{"compound": "BaAu2Zn2", "space_group": "I4/mmm", "method": "HSE06", "minimum optical phonon frequency ω_min at the Γ point (imaginary modes negative) [cm⁻¹]": 55.04}
{"compound": "Zn3S2Se", "space_group": "R3m", "method": "r2SCAN", "remark": "without LO-TO splitting", "highest optical phonon frequency at Γ [cm⁻¹]": 336}
{"compound": "orthorhombic Be4ZnS2Se3", "space_group": "Imm2", "method": "r2SCAN", "ρ [g/cc]": 3.916, "average nearest-neighbor distance [Å]": 2.207, "cell parameter a [Å]": 3.629, "unit-cell parameter b [Å]": 3.629, "c-axis lattice parameter [Å]": 25.92, "average of the 4 shortest interatomic distances from the Zn site [Å]": 2.400}
{"compound": "Na2HfAs2", "space_group": "P-3m1", "method": "r2SCAN", "ρ [g/cc]": 5.488, "average nearest-neighbor distance [Å]": 2.771, "cell parameter a [Å]": 4.129, "c-axis lattice parameter [Å]": 7.672, "average of the 6 shortest interatomic distances from the Hf site [Å]": 2.787}